Calculated properties

r2SCAN+rVV10 gives the reaction Sc-O + H2O → Sc-OH + H-O of one molecule with one Sc-O bond in Sc2O3 with an amorphous structure (at one 2.14 Å bond picked as typical, with the attacked Sc bonded to 6 O, and the leaving O to 4 Sc at angles of 97°, 98° and 118° to the bond, in the product) (remark: a learned potential made the glass; other bonds change too; the attacked bond doesn't fully break) a distance from the attacked Sc to the leaving O of 2.39 Å, a distance from the attacked Sc to the molecule's O of 2.20 Å, a distance from the molecule's O to the transferred H of 1.43 Å and a distance from the leaving O to the transferred H of 1.03 Å.